Calculated properties

Ti$_2$W intermetallic (P$\bar{3}$m1) by OFR2 => cell volume per atom 16.1 Å³ per atom
B2NP (I-42d), -3.6% biaxial strain in the (001) plane by DFT-PBEsol => cell volume per atom 8.1 Å³ per atom